Calculations on the gas-phase dissociative ionization e⁻ + SiBr(OMe) → SiBr + OCH3⁺ (rearranged) + 2 e⁻ with ωB97M-V//ωB97X-D3(BJ) (remark: not checked against measurements) yield a thermochemical threshold energy at 0 K of 11.96 eV.
Calculations on electron-impact ion-pair formation from gas-phase CF<sub>3</sub>NF<sub>2</sub> yielding CF<sub>3</sub>⁺ and NF<sub>2</sub>⁻ (parent molecule: pentafluoromethylamine) with ωB97M-V//ωB97X-D3(BJ) (remark: not checked against measurements) yield a thermochemical threshold energy at 0 K of 10.56 eV.
With r2SCAN-D4//ωB97X-D3(BJ), we obtain for the gas-phase dissociative electron attachment e⁻ + Nb(NtBu) → Nb + NtBu⁻ (remark: not checked against measurements) a thermochemical threshold energy at 0 K of 4.80 eV.
With r2SCAN-D4//ωB97X-D3(BJ), we obtain for the gas-phase ion-pair formation e⁻ + MoCl2(OEt) → MoCl2⁻ + OEt⁺ (rearranged) + e⁻ (remark: not checked against measurements) a thermochemical threshold energy at 0 K of 7.89 eV.
With ωB97M-V//ωB97X-D3(BJ), we obtain for the gas-phase dissociative ionization e⁻ + HfCp(OH) → Hf(OH) + Cp⁺ + 2 e⁻ (remark: not checked against measurements; spin-contaminated) a thermochemical threshold energy at 0 K of 12.63 eV.
With r2SCAN-D4//ωB97X-D3(BJ), we obtain for the gas-phase dissociative electron attachment e⁻ + SnCl4(thf) → SnCl3(thf)⁻ (as loosely held pieces) + Cl (thf: tetrahydrofuran) (remark: not checked against measurements) a thermochemical threshold energy at 0 K of -0.29 eV.
With ωB97M-V//ωB97X-D3(BJ), we obtain for the gas-phase dissociative electron attachment e⁻ + IrMe(CO)3 → IrMe(CO)2⁻ + CO (remark: not checked against measurements) a thermochemical threshold energy at 0 K of 0.25 eV.
Calculations on the gas-phase dissociative electron attachment e⁻ + Hf(tBu)Cl3 → HfCl3 + tBu⁻ with r2SCAN-D4//ωB97X-D3(BJ) (remark: not checked against measurements) yield a thermochemical threshold energy at 0 K of 2.96 eV.